Calculated properties

r²SCAN+rVV10 predicts that Tl2C2O4 (thallous oxalate) (P21/c, no. 14) has an E_hull of 39 meV per atom, an atomisation energy per atom of 5.09 eV atom⁻¹, a calculated density of 6.76 g cm⁻³ and a ΔHf (incl. SOC) of -1.108 eV atom⁻¹.
DFT-HSE06 predicts that Sr2DyNbO6 (P21/c) has an ε_inf of 4.02, an index of refraction (n) of 2.01, a birefringence of 0.009, a normal-incidence reflectivity from ε∞ of 0.112 and an electronic polarizability of 16.9 Å³ per formula unit.